First-principles data

* 4H-SiC in P63mc, C on Si's site next to Cl on C's site, 4H polytype, charge +2, spin 1/2, on the hexagonal site of Si and the quasi-cubic site of C, about Cs symmetry, nucleus: Cl with 3 Si at 2.22 to 2.27 Å and 1 C at 2.53 Å, part of the defect, 2.53 Å from the atom with the most spin: HSE06 (remark: the isotropic part lacks core polarization; in a test radical the isotropic part was over 25% off the all-electron value) ³⁵Cl HFC tensor principal component (smallest in magnitude) 56.0 MHz, principal component of A(³⁵Cl) with the second-largest magnitude 56.1 MHz, largest-magnitude principal value of the ³⁵Cl hyperfine tensor 60.3 MHz